Calculated properties

Sc6FeRu8Sn3 intermetallic (Cm, monoclinic), middle pair
functional: r²SCAN
density of states within about 0.4 eV of the Fermi level: 0.562 states/eV per atom
spin polarisation near the Fermi level: -7.82 %
net spin moment of the cell: 4.777 μB
largest spin moment on one atom: 2.817 μB

ordered Hf0.75Zr0.25S0.5Se1.5, neutral Se monovacancy (site 6 of 6) in a sheet, 36-atom cell, from the pure elements
functional: PBEsol
remark: doubtful
formation energy: 2.81 eV

post-perovskite MgGeO3(110) slab (Cmcm, orthorhombic), 5.4 Å film
functional: PBEsol
electron affinity: 3.78 eV

CaInBr3 (calcium indium bromide) (Cmcm, orthorhombic)
functional: HSE06
calculated band gap: 3.98 eV

ScTaRuIr intermetallic (F-43m, cubic), Hf-on-Ta substitution, 1 in 8
functional: PBEsol
substitution energy: -1.09 eV

NaCl-type DySe
functional: PBEsol+SOC
net magnetic moment: 2.17 μB per atom

reidite (ZrSiO4) (I41/a), V substituting for Si, 1 in 4
functional: r2SCAN+D3(BJ)-ATM
substitution energy: 1.37 eV

RuRh, (10-11) film, about 9 Å thick ({20-21} on the underlying hexagonal axes)
functional: PBEsol
work function: 4.79 eV

AgNi5Te8 (silver nickel telluride) (I-4m2, tetragonal), neutral Te monovacancy (next to 1 Ag and 3 Ni), 28-atom cell, from the pure elements
functional: HSE06
remark: doubtful: it includes the strain energy of another functional's geometry
formation energy: 0.40 eV

Ca4Pd2N (calcium palladium nitride) (I4/mmm, tetragonal)
functional: HSE06
calculated band gap: 0.00 eV

Y4PdZn2Al intermetallic (R-3m, rhombohedral), (10-10) face, 7.2 Å film
functional: r²SCAN
surface energy: 1.28 J/m²

MgSn3Zn2O6 (magnesium tin zinc oxide) (Cm, monoclinic), neutral Zn monovacancy (site 2 of 2), 24-atom cell, from the pure elements
functional: HSE06+D3(BJ)
remark: doubtful: it includes the strain energy of another functional's geometry
formation energy: 5.16 eV

LaAuZn2Si (lanthanum gold zinc silicide) (C2, monoclinic)
functional: SOGGA11
density of states within about 0.4 eV of the Fermi level: 0.379 states/eV per atom

IrGe4 (P3121), Pt substituting for Ir, 1 in 6
functional: PBEsol
density of states within about 0.4 eV of the Fermi level: 0.239 states/eV per atom

ZrPtZn (P-62m)
functional: PBEsol
formation energy: -0.83 eV per atom

La2PbI2 (lanthanum lead iodide) (R-3m, rhombohedral), atomically thin sheet, 1 layer
functional: rVV10
electron affinity: 4.17 eV

Ag9BS6 (P1, triclinic), neutral S monovacancy (site 6 of 6), 32-atom cell, from the pure elements
functional: HSE06
remark: doubtful: it includes the strain energy of another functional's geometry
formation energy: 1.29 eV

HgZn4S2Te3 (R3m), neutral Te-on-Hg antisite, 40-atom cell
functional: optB86b-vdW
net spin moment of the cell: 1.957 μB
largest spin moment on one atom: 0.441 μB

Rh2NiAl (Fm-3m), (110) surface, 4.2 Å film
functional: HISS
calculated band gap: 0.00 eV

Sr6Sn2O (P21/c), neutral Sr vacancy (site 2 of 3), 36-atom cell, from the pure elements
functional: PBEsol
remark: doubtful
formation energy: 0.72 eV

brannerite UTi2O6(010) slab, 7.5 Å film
functional: PBEsol
remark: doubtful
work function: 3.77 eV

Hf2ZrN2 (hafnium zirconium nitride) (R3m, rhombohedral), C-on-N substitution (site 1 of 2), 1 in 14
functional: r2SCAN+D3(BJ)-ATM
density of states within about 0.4 eV of the Fermi level: 0.558 states/eV per atom

ordered CaPtSi0.75Ge0.25 (R3, rhombohedral)
functional: r²SCAN
bulk modulus: 89 GPa

Pd3Pt2NiGe3 (palladium platinum nickel germanide) (Pm, monoclinic)
functional: PBEsol
density of states within about 0.4 eV of the Fermi level: 0.264 states/eV per atom

MnRh5Cu2 intermetallic (I4/mmm, tetragonal)
functional: PET-OMat-S (machine-learned potential)
shear modulus (Hill average): 91.79 GPa
Young's modulus (Hill average): 233.8 GPa
elastic constant C11: 262.5 GPa
elastic constant C12: 114.2 GPa
elastic constant C13: 142.3 GPa
elastic constant C33: 226.1 GPa

NbPd6Cu intermetallic (P4/mmm, tetragonal), Co-on-Cu substitution, 1 in 4
functional: SevenNet-l3i5 (machine-learned potential)
substitution energy: 0.89 eV

YRh2Sn intermetallic (I4/mmm, tetragonal), (100) face, 8.9 Å film
functional: r²SCAN
mean distance to the nearest neighbour: 2.751 Å
distance between the film's outermost nuclei: 7.182 Å
shortest distance between two atoms: 2.671 Å

Po2Bi2S (R-3m), sheet, 1 layer
functional: SG4
mean electron effective mass: 0.05 electron masses

Ti2NiAu (P4mm)
functional: PBEsol
lowest optical phonon at the zone centre (negative if imaginary): 129.4 cm⁻¹

CaPd4In2Sn intermetallic (R-3m, rhombohedral), Ge-on-Sn substitution, 25% Ge
functional: HSEsol
density of states within about 0.4 eV of the Fermi level: 0.279 states/eV per atom

ThCuAsO(100) slab (P4/nmm, tetragonal), 3.9 Å film
functional: PBEsol
surface energy: 1.25 J/m²

ordered ZrPtSn0.25Ge0.25Si0.5 (Pm, monoclinic)
functional: PBEsol
remark: doubtful
mean electronic relative permittivity: 16.74
long-wavelength refractive index (mean over directions): 4.092